Calculated properties

Within binary-encounter-Bethe (BEB) theory on G0W0 levels//ωB97X-D3(BJ), gaseous [AlMe2Cl]2 (name: chlorodimethylaluminium dimer) (remark: not checked against measurements) is found to have an incident electron energy at maximum ionization cross section of 67 eV.
The recoil ejection of H from the surface of initially clean Si(100)-p(2×2) (asymmetric dimers) with 6.8 H/nm² added (outward normal impulse on an outermost hydrogen atom bound to 1 surface silicon atom, 1.18 nm² simulation cell at 0 K) was studied in r²SCAN molecular dynamics (remark: this method missed its lab check on differences between elements' cohesive energies), where its threshold recoil energy Eth equals 3.61 eV and its ratio of the recoil energy threshold to the removal energy with atoms held fixed equals 1.03.
Within r²SCAN+rVV10, a shorted capacitor of polar (Pca21) HfO2 (001) between Pt(110) electrodes (8 cation planes thick, fcc Pt strained to fit the film, abrupt single-domain model, polarization counted from cubic fluorite, polarized from bottom to top, with one O moved from the film's outermost layer into the electrode at the bottom interface, one per 79 Å², neutral cell, planes counted from the interface that the polarization points away from) (remark: not checked against measurements; the electrode is strained by up to 6.2%; an electrode reconstructed; the defect may be spread over several sites) is found to have a defect-induced Δ(E_band − EF) in cation plane 1 of 0.06 eV, a defect-induced Δ(E_band − EF) in cation plane 2 of 0.00 eV, a defect-induced Δ(E_band − EF) in cation plane 3 of -0.04 eV, a defect-induced Δ(E_band − EF) in cation plane 4 of -0.06 eV, a defect-induced Δ(E_band − EF) in cation plane 5 of -0.10 eV and a defect-induced Δ(E_band − EF) in cation plane 6 of -0.13 eV.
Within RPBE, the Zr-doped Σ27(115)[11̄0] STGB in fcc Cu (solute concentration at the boundary of 1 atom/1.00 nm²) (remark: the same calculation in r2SCAN missed its lab check) is found to have a ΔE_seg for the most stable segregation site, bulk Cu substitutional reference (negative = attractive) of -0.73 eV.
Within RPBE, near-interface trivalent germanium (two Ge back bonds, one O back bond), GeO₂ on Ge(001) (0.9 Å into the Ge from interface 1, total charge 0, reaction: Ge• + H2 → Ge-H + H) (remark: one path at one site in one model; not checked against measurements) is found to have a reaction energy at infinite separation of reactants and products of 1.94 eV.
Within TASK on r²SCAN geometries, MgZnO₂ (Pmc21) with 6.25% of the Zn sites occupied by Nb (1.3×10²¹ cm⁻³) (neutral dopants arranged periodically in an ordered alloy, fixed undoped r2SCAN cell, without spin-orbit interaction) (remark: not checked against measurements; one dopant per cell can't show mixed charge states) is found to have a number of conduction-band electrons per donor of 1.
a single O atom inserted into amorphous Ti₄₂C₁₇N₄₁ (in one cell, at the highest saddle of the easiest endless path, with nearby atoms Ti 1.80, N 2.20, Ti 2.22 Å away, without zero-point energy) was studied in PBEsol on rescaled r²SCAN geometries (remark: not checked against measurements; a cell of the glass isn't fully settled; the settled glass's own saddles weren't calculated, which makes the barrier unsure; for H in metallic glasses such barriers are mostly above the measured ones; a learned potential made the glass), where its per-atom permeation barrier with respect to gaseous triplet O₂ equals -0.83 eV and its Ea for diffusion equals 2.89 eV.
Within LC-ωPBE-D3(BJ)/SMD//B3LYP-D4, the aqueous cleavage of the Si-N bond of Si(OH)3-NH2 (a cluster model of silicon nitride) by OH⁻ (2 further explicit waters, etchant at 1 mol/L, associative path) (remark: this method missed its lab check; ωB97M-V's Si-N barriers are far below those from measured etch rates) is found to have a Gibbs free energy barrier at 25 °C (largest rise from the reactants or any preceding minimum) of 45.9 kJ/mol and a log₁₀(k_TST/s⁻¹) per bond (25 °C, [etchant] = 1 M) of 4.8.
Within BEEF-vdW on rev-vdW-DF2 geometries, an ordered monolayer of the carboxylic acid C8H8O2 (R-COOH → RCOO* + ½ H2, R = benzyl) on bare NiAl(110) (3.46 molecules per nm², 2 per cell) (remark: not checked against measurements) is found to have a per-molecule reaction energy ΔEr (from the uncoated surface and gaseous reactant, ΔEr < 0 favorable) of -1.67 eV and a Φ_bare of 4.91 eV.
an isolated TiO₂(101) slab of 6 cation layers cleaved from bulk anatase (I41/amd) (2×1 in-plane supercell, bare slab, 1 Al replacing Ti plus 1 F replacing O in a 39 Å² cell, dopants in the topmost cation layer) was studied in LDA on r²SCAN+rVV10 geometries (remark: the same calculation in r2SCAN+rVV10 missed its lab check), where its segregation energy E_seg relative to the slab centre (negative = favourable) equals -0.236 eV per Al.
Within PBEsol on HSE06 geometries, the (Sr_{Hf}–F_{O}) defect complex in ordered Hf₀.₅Zr₀.₅O₂ [Pc] (polar orthorhombic phase, Hf and Zr in alternate (001) planes, charge 0, spin 1/2, on the O site with 2 Hf and 1 Zr at a mean 2.11 Å, about C1 symmetry, nucleus: O with 1 Hf at 2.01 Å, 1 Zr at 2.14 Å, 1 O at 2.26 Å and 1 Sr at 2.52 Å, 2.26 Å from the atom with the most spin) (remark: this charge is never the stable one; the defect's images may have set the spin's place) is found to have an isotropic part of the ¹⁷O hyperfine tensor of -30.6 MHz, an anisotropic part b of the ¹⁷O hyperfine interaction (A∥ = a_iso + 2b) of -61.4 MHz, a nuclear quadrupole coupling constant of ¹⁷O of -6.01 MHz and an atomic spin population (Voronoi partitioning) of 0.403 electrons.
Within r²SCAN on HSE06 geometries, the (Si_{Ga}–Si_{Ga}) defect complex in GaP (charge +1, spin 1/2, about C2v symmetry, nucleus: P with 4 Ga at 2.34 to 2.36 Å, 5.9 Å from the atom with the most spin, mean of 2 alike) is found to have an atomic spin population (Voronoi partitioning) of 0.023 electrons.